{"compound": "non-crystalline HfO2 with 6.7 surface OH groups per square nanometer", "system": "tris(methylcyclopentadienyl)yttrium adsorbed on a full inhibitor layer of butanethiol (bound by BuSH + OH* → C4H9S* + H2O; 3.3 per nm²), less one molecule per cell,, lateral cell area: 1.19 nm²", "method": "rev-vdW-DF2//r2SCAN+rVV10", "remark": "not checked against measurements; one patch of a glass that a learned potential made", "molecular adsorption energy (negative if bound) [eV]": -1.20}